{"formula": "HfPtS4", "sg": "P2/m, no. 10", "case": "+1.5% uniaxial strain along [100]", "xc": "HSE06@PBE", "calculated energy band gap [eV]": 1.33}